{"formula": "antiferrodistortive SrTiO3", "case": "Os_Ti center, charge +3, spin 1/2, about C1 symmetry, nucleus: Ti with 6 O at 1.86 to 2.11 Å, 4.0 Å from the atom with the most spin, mean of 2 alike", "xc": "PBEsol on HSE06 geometries", "remark": "hardly checked against measurements for such a metal; some of the distortion may be the host's own", "isotropic part of the ⁴⁷Ti hyperfine tensor [MHz]": 0.66, "A_dip(⁴⁷Ti) (A∥ = A_iso + 2A_dip) [MHz]": -0.08}